Computed values

At the PBEsol level, a random distribution of In on the Al sublattice of scandium trialuminide (Al3Sc) (space group Pm-3m) (25.0 defects per 100 lattice sites, i.e. 33% of the Al sublattice) shows a typical distance from In to the nearest In of 3.02 Å, a typical distance from In to the nearest Sc of 2.97 Å, a typical distance from In to the nearest Al of 2.95 Å, a typical distance from Sc to the nearest Sc of 4.12 Å, a typical distance from Sc to the nearest Al of 2.90 Å and a typical distance from Al to the nearest Al of 2.86 Å.